DFT results

[PBEsol] monoclinic O2Zr, (001) facet, 10.4 Å thick: electron affinity = 3.50 eV [experiment: O2Zr (phase not stated): electron affinity 2.5 eV]
[HSE06@PBE] 10H-I2Pb (space group P3m1, #156), freestanding sheet, layer count 3: electron affinity = 3.69 eV